{"formula": "H2/Mo(110) with 1.7 acac nm⁻² preadsorbed", "case": "1.75 nm² cell, acac: acetylacetonate", "xc": "optB88-vdW//rev-vdW-DF2", "remark": "the same calculation in rev-vdW-DF2 missed its lab check on clean surfaces; the search may have missed a lower arrangement of the layer", "adsorption energy (negative values indicate binding) [eV]": -0.37}
{"formula": "Ir(hfac)(CO)2 adsorbed on Ir(211) precovered with 2.2 Si per nm²", "case": "1.82 nm² cell, hfac: hexafluoroacetylacetonate", "xc": "r2SCAN+rVV10//rev-vdW-DF2", "remark": "the same calculation in rev-vdW-DF2 missed its lab check on clean surfaces", "adsorption energy (negative values indicate binding) [eV]": -4.17}
{"formula": "dicobalt hexacarbonyl tert-butylacetylene adsorbed on amorphous Al2O3 with 7.2 F per nm²", "case": "molecular adsorption, coverage 0.45 nm⁻²", "xc": "ωB97M-V//r2SCAN+rVV10", "remark": "not checked against measurements; one small patch, and a learned potential made the glass; the surface is metastable, as it has a lower form", "E_ads (negative for stable adsorption) [eV]": -1.26}
{"formula": "Rh(hfac)(CO)2 adsorbed on Rh(211) precovered with 10.1 H per nm²", "case": "1.78 nm² cell, hfac: hexafluoroacetylacetonate", "xc": "optB88-vdW//rev-vdW-DF2", "remark": "the same calculation in rev-vdW-DF2 missed its lab check on clean surfaces", "adsorption energy (negative values indicate binding) [eV]": -2.77}
{"formula": "BH3 on O/Ru(0001) at an O precoverage of 11.8 atoms/nm²", "case": "1.02 nm² of surface per periodic cell", "xc": "optB88-vdW//rev-vdW-DF2", "remark": "the same calculation in rev-vdW-DF2 missed its lab check on clean surfaces", "adsorption energy (negative values indicate binding) [eV]": -1.25, "change in E_ads with respect to the pristine surface (positive = less strongly bound) [eV]": 1.51}
{"formula": "SiCl4 adsorbed on the Br-precovered (6.4 nm⁻²), Si-terminated (112) surface of tetragonal WSi2", "case": "1.24 nm² of surface per periodic cell", "xc": "optB88-vdW//rev-vdW-DF2", "remark": "the same calculation in rev-vdW-DF2 missed its lab check on clean surfaces; the surface itself rearranges; the layer rearranges into a lower form than its reference; the layer has a lower arrangement that the search missed", "adsorption energy (negative values indicate binding) [eV]": -0.38, "change in E_ads with respect to the pristine surface (positive = less strongly bound) [eV]": 0.14}
{"formula": "adsorbed TaCl5 on Al-terminated Al3Ta(110) carrying 17.2 pre-adsorbed H per nm²", "case": "1.4 nm² of surface per periodic cell", "xc": "RPBE//rev-vdW-DF2", "remark": "the same calculation in rev-vdW-DF2 missed its lab check on clean surfaces; the surface itself rearranges; it may split as it lands; the search may have missed a lower arrangement of the layer; may include a further rebuilding of the surface", "adsorption energy (negative values indicate binding) [eV]": -0.43}
{"formula": "N2O on a GaN(0001) slab with NH2 on three out of four top Ga atoms and NH3 on the others", "case": "molecular adsorption, coverage 0.95 nm⁻²", "xc": "RPBE-D3//r2SCAN+rVV10", "remark": "not checked against measurements; the slab has an unscreened polarization field", "E_ads (negative for stable adsorption) [eV]": -0.18}
{"formula": "NO/a-HfO2 (6.7 F nm⁻²)", "case": "molecular adsorption, coverage 0.84 nm⁻²", "xc": "RPBE-D3//r2SCAN+rVV10", "remark": "not checked against measurements; one small patch, and a learned potential made the glass; the surface is metastable, as it has a lower form", "E_ads (negative for stable adsorption) [eV]": -0.35}
{"formula": "Co(iPr-dad)2 adsorbed on Si-terminated CoSi2(111) precovered with 6.1 H per nm²", "case": "1.49 nm² cell, iPr-dad: 1,4-diisopropyl-1,4-diazabutadiene", "xc": "r2SCAN+rVV10//rev-vdW-DF2", "remark": "the same calculation in rev-vdW-DF2 missed its lab check on clean surfaces", "adsorption energy (negative values indicate binding) [eV]": -1.42, "change in E_ads with respect to the pristine surface (positive = less strongly bound) [eV]": 0.03}
{"formula": "CH3 adsorbed on the I-precovered (5.6 nm⁻²), Si-terminated (112) surface of tetragonal MoSi2", "case": "1.24 nm² of surface per periodic cell", "xc": "optB88-vdW//rev-vdW-DF2", "remark": "the same calculation in rev-vdW-DF2 missed its lab check on clean surfaces; the surface itself rearranges; the search may have missed a lower arrangement of the layer", "adsorption energy (negative values indicate binding) [eV]": -2.03, "change in E_ads with respect to the pristine surface (positive = less strongly bound) [eV]": 0.79}